formula, symmetry, system, method, remark, result
PdNiSi, P-62m, -, PBEsol, doubtful: the cell and its end members may not have kept one structure, "E_mix (ref. Pd2Si and Ni2Si, both P-62m) 109.7 meV per atom"
VMo2WTe8, Pmm2, -, HSE06, -, maximum local spin moment 1.760 μ_B
La5GeSi2, Fmmm, "neutral Si vacancy, 32-atom cell", r2SCAN, -, largest displacement magnitude among host-lattice atoms 0.196 Å
Bi2RhY, C2/m, -, r2SCAN, doubtful: it includes the strain energy of another functional's geometry, formation enthalpy -0.6 eV atom⁻¹
Mo3K2As3, P-6m2, -, r²SCAN+SOC, -, average DOS within approximately ±0.4 eV of the Fermi level 0.485 states/eV per atom
Pd4Sc3Mg2, -, "(0001)-oriented film, about 9 Å thick (on the ordered crystal's own axes), with Zr for the outermost Sc", HSEsol, -, average DOS within approximately ±0.2 eV of the Fermi level 0.708 states/eV per atom
Co2Mn3(001), C2/m, 11.6 Å film, MEAM (force field), -, surface energy σ 1.8 J/m²
UIrSi3, I4mm, "(100) surface, 4.1 Å film", PBEsol, -, average DOS within approximately ±0.2 eV of the Fermi level 1.467 states/eV per atom; near-EF spin polarization 71.10 %; maximum local spin moment 1.828 μ_B
Al4Cu2Rh, Cmmm, "neutral Al on the Rh site, 42-atom cell", PBEsol, -, average DOS within approximately ±0.4 eV of the Fermi level 0.204 states/eV per atom
GaIn5N6, Cm, "neutral In vacancy (site 3 of 5), 36-atom cell", BEEF-vdW, -, theoretical energy gap between occupied and unoccupied states 0.082 eV
MoVO5, P4/n, "substitutional In impurity at the vanadium site, 1 in 4", TASK, -, net μ_spin per cell 2 μ_B; maximum local spin moment 0.972 μ_B
SnInAg6, P-6m2, "neutral Sn interstitial, 24-atom cell, from the pure elements", r²SCAN+D3(BJ)-ATM+SOC, doubtful, E_form 3.1 eV
HfLaBa2O6, C2/m, "substitutional Sc impurity at the Hf site, 1 in 4", r2SCAN, -, average DOS within approximately ±0.4 eV of the Fermi level 0.901 states/eV per atom
Pb3SeTe2(100), Pmmn, 8.9 Å film, PBEsol, -, theoretical lowest direct band-gap energy E_dir 0.802 eV
AuTlBr4, C2/m, "sheet, 4 layers", LDA, -, electron affinity 6.1 eV
Co2Ge3, C2/c, "(010) surface, 7.4 Å film", HSE06, -, average DOS within approximately ±0.2 eV of the Fermi level 0.284 states/eV per atom
ScY5N6, C2/m, "substitutional P impurity at the N site (site 2 of 2), 1 in 24", HSE06, -, substitution energy 2.1 eV
InNaK2As2, C2/c, "neutral In on the K site, 24-atom cell", HSEsol, -, theoretical largest energy gap near the Fermi level 1.320 eV; theoretical energy gap between occupied and unoccupied states 1.320 eV
AuCoSr2N, P4/mmm, "substitutional Fe impurity at the Au site, 1 in 6", r2SCAN, "doubtful: the cells may be in different spin or electronic states, so their differences needn't come from the stated change", average DOS within approximately ±0.4 eV of the Fermi level 0.465 states/eV per atom
FeCrRe8Si6, I-42m, -, MACE-MPA-0 (machine-learned potential), -, bulk modulus K 322 GPa
CoPt2Ni3, P-3m1, "(10-10) surface, 4.6 Å film", HSE06, -, vacuum work function 4.7 eV
In5AlAs6, P31m, "(10-10) surface, 12.7 Å film", PBEsol, -, ionisation energy 5.0 eV
AuSrAs(100), I4_1md, 8.8 Å film, PBEsol, -, vacuum work function 3.2 eV
ZnTlLiSe2(010), C2/m, 8.3 Å film, HSE06, -, electron affinity 2.7 eV